Simulation summary

At the hybrid DFT (HSE06) level, Rb2Mg3GeP4 (C222) shows a theoretical least direct gap of 2.02 eV.

At the DFT (r2SCAN) level, Al4Cr2Sc (No. 139) shows a largest atomic moment of 2.83 μB, a magnetisation of 0.00 T, a size of the spin polarisation at Fermi level of 0.0 % and a lead of parallel spins over the best other order of -242 meV per magnetic atom.

According to r2SCAN+rVV10, Ba2Pd (P-3m1) has a formation energy of -0.40 eV/atom.

According to DFT-PBE, WC (tungsten monocarbide) (No. 51) has a magnetic moment of 0.00 μB/atom.